Calculated properties

## non-crystalline HfO2 with an areal fluorine density of 6.7 atoms nm⁻², MoOCl4 adsorbed, 1.19 nm² cell
HSE06-D3(BJ)//r2SCAN+rVV10 results
remark: not checked against measurements; one patch of a glass that a learned potential made; the slab has a lower form
molecular ΔE_ads (negative for binding): -1.79 eV

## TiN (100), bare, TiBr4 adsorbed, 1.16 nm² cell
r2SCAN+rVV10 results
remark: not checked against measurements
molecular ΔE_ads (negative for binding): -4.35 eV

## OH-terminated amorphous SiO2 (4.1 OH nm⁻²), MoCl5 adsorbed on a full inhibitor layer of (dimethylamino)dimethyl(3,3,3-trifluoropropyl)silane (bound by SiMe2(C2H4CF3)(NMe2) + H* → SiC5H10F3* + C2H7N; 2.1 per nm²), less one molecule per cell,, 1.45 nm² cell
optB88-vdW//r2SCAN+rVV10 results
remark: not checked against measurements; one patch of a glass that a learned potential made; the slab has a lower form
molecular ΔE_ads (negative for binding): -1.04 eV

## clean ruthenium (0001) surface, bis(cyclopentadienyl)dimethylhafnium adsorbed on a full inhibitor layer of aniline (bound by aniline → C6H6N* + ½ H2; 1.9 per nm²), less one molecule per cell,, 1.57 nm² cell
r2SCAN+rVV10 results
remark: not checked against measurements
molecular ΔE_ads (negative for binding): -1.62 eV

## clean tungsten (110) surface, tris(tert-butoxy)(hydroxy)silane adsorbed on a full inhibitor layer of aniline (bound by aniline → C6H6N* + ½ H2; 2.7 per nm²), less one molecule per cell,, 1.48 nm² cell
r2SCAN+rVV10 results
remark: not checked against measurements
molecular ΔE_ads (negative for binding): -1.57 eV

## clean copper (111) surface, tetraisopropoxohafnium adsorbed on a full inhibitor layer of acetic acid (bound by AcOH → C2H3O2* + ½ H2; 6.7 per nm²), less one molecule per cell,, 1.48 nm² cell
rev-vdW-DF2//r2SCAN+rVV10 results
remark: not checked against measurements
molecular ΔE_ads (negative for binding): -0.72 eV